Calculated properties

With HSE06 on r2SCAN+rVV10 geometries, we obtain for Ga₀.₇₅Sc₀.₂₅N in the flat-layer P6_3/mmc-type hexagonal structure (planarity imposed), 12.5% of cation sites occupied by In (zero pressure, one Ga₃₀Sc₁₂In₆N₄₈ SQS) (remark: this method missed its lab check) a theoretical energy gap (counting any defect levels) of 2.51 eV. Calculations on a reaction intermediate of TaCl₅ + AlH₃ → TaHCl₄ + AlH₂Cl (ligand exchange, gas phase) (spin multiplicity 1, containing both the breaking and the forming bonds) with PBE0-D3(BJ)//ωB97X-D3(BJ) (remark: not checked against measurements) yield an enthalpy minus the summed enthalpies of the isolated reactants, all at 298 K of -130.7 kJ mol⁻¹. Calculations on the reaction Rh(acac)2* → Rh(acac)* + acac* on Al/Rh-terminated RhAl(110) (acac: acetylacetonate) with RPBE//rev-vdW-DF2 (remark: this method puts whole depositions too far uphill) yield a reaction energy for separately adsorbed reactants and products of -0.65 eV. Calculations on tin-doped HfO₂ in the polar Pca2_1 phase, Sn on 3.12% of cation sites (unstressed, one Hf₃₁SnO₆₄ SQS, +P to −P along the lowest unconstrained path located, 32 f.u. switched) with DFT-r2SCAN (remark: not checked against measurements) yield a ferroelectric switching energy barrier of 65.4 meV per formula unit. With rev-vdW-DF2, we obtain for the surface reaction CH₃C(CH₂)OH_ads → CH₃C(CH)OH_ads + H_ads on single-crystal Rh(211) a length of the breaking C-H bond in the transition state of 1.63 Å, an abs(ν_imag) at the TS, rigid slab of 788 1/cm, a Bader charge on the adsorbate in the transition state (net) of -0.05 e and a ZPVE correction to the forward barrier height of -0.16 eV. Calculations on the gas-phase DEA reaction e⁻ + WS → W + S⁻ with ωB97M-V//ωB97X-D3(BJ) (remark: not checked against measurements; includes a large, rough spin-orbit shift; a ground state's spin is unsure) yield a thermochemical threshold E_th(0 K) of 2.97 eV. Calculations on the reaction O(surface) + 2 HF(g) → 2 F(surface) + H2O(g) on initially clean m-ZrO₂(1̄11) after O → 2 F exchange at 0.8 O sites per nm² (surface unit cell of 1.33 nm²) with RPBE//r2SCAN+rVV10 (remark: not checked against measurements) yield an average reaction energy from zero to this coverage of -1.88 eV. With RPBE + a wind-force scattering model, we obtain for the jump of one solute Sb atom into a neighboring Ru vacancy in hexagonal Ru (space group P6₃/mmc) (d = 2.64 Å, Δ(x, y, z) = (0.33, 0.67, 0.5) in fractional coordinates) (remark: the same calculation in r2SCAN missed its lab check; its sign is often wrong in transition metals) a K (= Z*_w·ρ, j ∥ jump direction, negative along the electron flow) of 112 μΩ cm. Calculations on the H⁻ + SiClBr₂⁺ ion-pair channel of gas-phase SiHClBr₂ under electron impact with ωB97M-V//ωB97X-D3(BJ) (remark: not checked against measurements) yield a thermochemical threshold E_th(0 K) of 10.65 eV. With rev-vdW-DF2, we obtain for SiHMe3 adsorbed on bare TiN(100) (adsorbed as the whole molecule, 0.86 per square nanometre) (remark: the same calculation in r2SCAN+rVV10 missed its lab check) an adsorption energy (negative if bound) of -0.61 eV. Calculations on a Ge atom occupying a P lattice site (Ge_{P}) in zinc-blende BP (space group F4̄3m) (q = -1, defect density 1×10²⁰ cm⁻³, without phonon-carrier scattering) with PBEsol (partly with r2SCAN force constants) + T-matrix and Boltzmann transport (remark: the same calculation in r2SCAN missed its lab check on dopants that give free carriers) yield an average phonon-defect scattering rate at 1.5 THz due to the mass difference only of 0.075 ns⁻¹, an average phonon-defect scattering rate at 2 THz due to the mass difference only of 0.26 ns⁻¹, an average phonon-defect scattering rate at 3 THz due to the mass difference only of 1.8 ns⁻¹, an average phonon-defect scattering rate at 4 THz due to the mass difference only of 9.3 ns⁻¹, an average phonon-defect scattering rate at 6 THz due to the mass difference only of 150 ns⁻¹ and an average phonon-defect scattering rate at 8 THz due to the mass difference only of 72 ns⁻¹. Calculations on the aqueous cleavage of the Ge-N bond of Ge(OH)3-NH2 (a cluster model of the oxidised surface of a nitride of Ge) by F⁻ (3 further explicit waters, etchant at 1 mol/L, associative path) with LC-ωPBE-D3(BJ)/SMD//B3LYP-D4 (remark: this method missed its lab check) yield a Gibbs free energy of the reactant complex relative to the separated reactants at 25 °C of 24.9 kJ mol⁻¹, an activation free energy from the separated reactants to the first transition state (Ge–F bond formation) at 25 °C of 37.0 kJ mol⁻¹, a ΔG(INT1, adduct) at 25 °C relative to separated reactants of 22.8 kJ mol⁻¹, a ΔG(separated reactants → TS2) at 25 °C (H transfer) of 42.9 kJ mol⁻¹, a G(INT2, adduct) − G(separated reactants) at 25 °C of 35.6 kJ mol⁻¹ and a TS3 free energy referenced to the free reactants (H transfer, 25 °C) of 36.2 kJ mol⁻¹.